compound; case; method; shortest Co-Rh contact [angstrom]; Bader charge on the cobalt solute [e]; solute-induced expansion normal to the boundary (relative to the clean boundary) [angstrom]; local magnetic moment on the Co solute [Bohr magnetons]
fcc Rh Σ3(111)[1-10] symmetric tilt GB (coherent twin) with Co solute; substituting for Rh, 3.2 solute atoms per nm²; r2SCAN; 2.65; 0.47; -0.04; 2.19